Computed values

At the r2SCAN meta-GGA level, NiPW in P6̄2m (anion: P) shows a reaction energy for hydrolysis to PH₃ of 0.05 eV per H₂O.